| compound | case | functional | remark | result |
|---|---|---|---|---|
| Cl-terminated Si(100)-(2×1) (one Cl per dimer atom) | etch step Cl(g) → Cl (on the site's own Si), with the surface's Ge-Si parted (the first reaction of Cl• near the Si-Si back bond of (*Ge)(*Si)SiCl2; once the site has reacted with 1 Cl2; Ge in place of one of the site's Si neighbours), lateral cell size: 1.18 nm² | transition-state theory on HSE06-D3(BJ)//r2SCAN+rVV10 with a ωB97M-V cluster correction | r2SCAN+rVV10 missed its lab check on barriers; another bond may react more easily; includes the strain of a crowded layer; its electronic state is in doubt; semilocal DFT tends to lower or remove radicals' barriers | log10(k/s⁻¹) for barrier crossing from the adsorbed state at 25 °C 10.9; log10(k/s⁻¹) for barrier crossing from the adsorbed state at 250 °C 11.4 |
| amorphous SiO2 surface with 4.1 OH groups per square nanometer | reaction O-H* + O-Ti(OEt)3* → (O)2Ti(OEt)2* + EtOH (later ligand exchange; following O-H* + Ti(OEt)4 → O-Ti(OEt)3* + EtOH; the grafted Ti is bonded to one O of the surface), computational cell spanning 1.45 nm^2 | transition-state theory on r2SCAN+rVV10 | this method missed its lab check on barriers; may be largely strain; one patch of a glass that a learned potential made; the products lie above the transition state | decimal log of the per-second rate constant for surmounting the reaction barrier at 100 °C 5.5; decimal log of the per-second rate constant for surmounting the reaction barrier at 200 °C 6.9; decimal log of the per-second rate constant for surmounting the reaction barrier at 300 °C 7.8; decimal log of the per-second rate constant for surmounting the reaction barrier at 400 °C 8.4 |